DFT results

a dielectric-dependent hybrid + spin-orbit coupling gives LaAl0.5Lu0.5O3/Sr0.5Pb0.5SnO3 on LaAl0.5Lu0.5O3(001) (remark: this method failed a lab check: barrier for electrons) a CBO (Sr0.5Pb0.5SnO3 − LaAl0.5Lu0.5O3) of -2.762 eV. a dielectric-dependent hybrid + spin-orbit coupling predicts that Ba0.5Ca0.5HfO3/BiScO3 on LaInO3(001) (remark: this method failed a lab check: barrier for electrons) has a CBO (BiScO3 − Ba0.5Ca0.5HfO3) of -1.516 eV. HSE06 + spin-orbit coupling gives In0.875Al0.125P/In0.375Al0.625P on GaAs(001) a CBO (In0.375Al0.625P − In0.875Al0.125P) of 0.050 eV, a VBO (In0.875Al0.125P − In0.375Al0.625P) of 0.375 eV, a calculated band gap Eg of In0.875Al0.125P of 1.716 eV and a calculated band gap Eg of In0.375Al0.625P of 2.141 eV. HSE06 + spin-orbit coupling gives the InAs0.6875P0.25Sb0.0625–GaSb heterointerface (substrate: GaSb(001)) a CBO (GaSb − InAs0.6875P0.25Sb0.0625) of 0.774 eV, a VBO (InAs0.6875P0.25Sb0.0625 − GaSb) of -0.549 eV, a calculated band gap Eg of InAs0.6875P0.25Sb0.0625 of 0.364 eV and a calculated band gap Eg of GaSb of 0.589 eV. HSE06 + spin-orbit coupling predicts that the SiGe (Ge fraction 0.75)–Si heterointerface (substrate: Si0.25Ge0.75(001)) has a CBO (Si − Si0.25Ge0.75) of -0.693 eV, a VBO (Si0.25Ge0.75 − Si) of 0.395 eV, a calculated band gap Eg of Si0.25Ge0.75 of 0.925 eV and a calculated band gap Eg of Si of 0.627 eV. a dielectric-dependent hybrid + spin-orbit coupling gives the β-(Al0.125Ga0.875)2O3–β-Ga2O3 heterointerface (substrate: β-Al0.5Ga1.5O3(001)) a CBO (β-Ga2O3 − β-(Al0.125Ga0.875)2O3) of -0.185 eV, a calculated band gap Eg of β-(Al0.125Ga0.875)2O3 of 5.348 eV and a calculated band gap Eg of β-Ga2O3 of 5.150 eV. a dielectric-dependent hybrid + spin-orbit coupling predicts that the KTa0.5Nb0.5O3–SrZrO3 heterointerface (substrate: PrScO3(001)) (remark: this method failed a lab check: barrier for electrons) has a CBO (SrZrO3 − KTa0.5Nb0.5O3) of 2.179 eV. HSE06 + spin-orbit coupling gives the GaAsP (P fraction 0.375)–InAlP (In fraction 0.75) heterointerface (substrate: GaAs(001)) a CBO (In0.75Al0.25P − GaAs0.625P0.375) of 0.007 eV, a VBO (GaAs0.625P0.375 − In0.75Al0.25P) of 0.390 eV, a calculated band gap Eg of GaAs0.625P0.375 of 1.605 eV and a calculated band gap Eg of In0.75Al0.25P of 2.002 eV.